compound, theory, remark, 0 K thermochemical threshold energy [eV]
the gas-phase dissociative electron attachment e⁻ + Hf(iPr)(OMe)3 → Hf(iPr)(OMe)2 + OCH3⁻, PBE0-D3(BJ)//ωB97X-D3(BJ), not checked against measurements, 3.80